Simulation summary

At the HSE06+BSE level, BeGaAlSe4 (I-4) (-0.8% biaxial strain in the (001) plane) shows a BSE refractive index at 589 nm of 2.804.